First-principles data

When a C atom (in C5H5; bonded to H and 2 C, and to 2 Mo of the surface; one of 4 alike) of the adsorbed product of the step CoCp2 → Co(C5H5)* + C5H5* on adsorbate-free Mo (110) facet (coverage 0.89 per nm²) is calculated with r2SCAN+rVV10 (remark: the product may have lower forms), the bonded C–H distance is 1.08 Å, the minimum bond distance r_min(C–C) is 1.48 Å, the longest C–C bond length is 1.49 Å, the shortest C(adsorbate)–Mo(surface) bond length is 2.34 Å, the longest C–Mo(surf) bond length is 2.52 Å and the perpendicular height above the outermost heavy atom of the adsorbate-free substrate is 2.0 Å.
We ran r2SCAN+rVV10 on a C atom (bonded to 3 H and Al) of intact adsorbed AlMe2Cl on adsorbate-free Co (0001) facet (coverage 1.19 per nm²) (remark: partly dissociated, with a bond stretched by over 18%; at best metastable, as a reacted form is lower) and found that its bonded C–H distance is 1.09 Å, its bonded C–Al distance is 1.94 Å and its perpendicular height above the outermost heavy atom of the adsorbate-free substrate is 3.8 Å.